DFT results

PBEsol on HSE06 geometries predicts that the Fe_Ga-Li_Ga complex in β-Ga2O3 (C2/m) (charge -2, spin 5/2, on the Ga site with 6 O at a mean 2.00 Å and the Ga site with 6 O at a mean 2.00 Å, about C1 symmetry, nucleus: Fe with 6 O at 1.86 to 2.24 Å, part of the defect and with the most spin) (remark: transition-metal guests' couplings missed their lab check; the orbital term is left out, and may be large) has an isotropic hyperfine constant a of iron-57 of -16.3 MHz and an anisotropic ⁵⁷Fe hyperfine coupling constant b (A∥ = a + 2b) of 0.17 MHz.

HSE06 hybrid DFT gives the Fe_Ga-Be_i complex in wurtzite GaN (P63mc) (charge +1, spin 2, about Cs symmetry, nucleus: Fe with 4 N at 1.93 to 2.19 Å and 1 Be at 2.24 Å, part of the defect and with the most spin) (remark: transition-metal guests' couplings missed their lab check; the orbital term is left out, and may be large) an isotropic hyperfine constant a of iron-57 of -6.60 MHz and an anisotropic ⁵⁷Fe hyperfine coupling constant b (A∥ = a + 2b) of 5.63 MHz.